perovskite RbCaH3, element: H, temperature: 600, vacancies: 2 | PET-MAD corrected by r2SCAN, by classical dynamics (remark: an upper limit) | log₁₀ Dtr of H (or upper bound) at 600 K for a vacancy fraction of 2% on its sublattice (classical MD, DFT-corrected potential): -6.97 cm²/s | log H-ion conductivity (or upper bound) at 600 K with 2% H vacancies: -1.90 log₁₀ of S/cm
Sr2MgH6 in P-3m1, element: H, temperature: 600, vacancies: 2 | PET-MAD corrected by r2SCAN, by classical dynamics | log₁₀ Dtr of H (or upper bound) at 600 K for a vacancy fraction of 2% on its sublattice (classical MD, DFT-corrected potential): -5.72 cm²/s | log H-ion conductivity (or upper bound) at 600 K with 2% H vacancies: -0.31 log₁₀ of S/cm | H diffusion activation energy Ea (2% of H sites vacant, MD with a DFT-corrected MLIP): 0.20 eV